Computed values

## Fe2P-type Pd2Ge
BEEF-vdW results
a-axis lattice constant: 6.859 angstrom
cell parameter along the c axis: 3.477 angstrom
experiment: a = 6.712, c = 3.408 Å (Fe2P type)